| Crystal | Method | Remark | Result |
|---|---|---|---|
| interface between a-Si₀.₅Zr₀.₅O₁.₂₂N₀.₅₂ and GaN | r2SCAN with hybrid band edges | a learned potential made the glass; this method failed a lab check: barrier for electrons | electron tunneling barrier 1.591 eV |
| TaGe₂ on a H-terminated diamond(001) substrate | r2SCAN with HSE06 band edges | this method failed its lab check | φ_Bn 4.95 eV; φ_Bp 0.35 eV |
| Pt(110) contact to 1L-ZrSe₃ | r2SCAN+rVV10 with HSE06 band edges | the sheet didn't stay whole; this method failed a lab check: a barrier's change between two contacts, against spectra | φ_Bn 0.342 eV; φ_Bp 0.881 eV |
| cubic CoSi₂(110) contact on chalcopyrite AgInTe₂(110) | r2SCAN+rVV10 with HSE06 band edges | this method failed a lab check: a barrier's change between two metals on one substrate | φ_Bn 0.19 eV; φ_Bp 0.61 eV |
| trigonal Ag₂F(101̄0) contact on cubic GaP(110) | r2SCAN+rVV10 with HSE06 band edges | this method failed a lab check: a barrier's change between two metals on one substrate | φ_Bn 1.81 eV; φ_Bp 0.40 eV |
| TiPt₈ on an InAs(001) substrate | r2SCAN with HSE06 band edges | this method failed its lab check | φ_Bn -0.27 eV; φ_Bp 0.52 eV |
| ScZn on a SiGe(110) substrate | r2SCAN with HSE06 band edges | this method failed its lab check | φ_Bn 0.43 eV; φ_Bp 0.61 eV |
| WIr₃ on a 6H-SiC(0001) substrate | r2SCAN with HSE06 band edges | this method failed its lab check | φ_Bn 1.37 eV; φ_Bp 1.54 eV |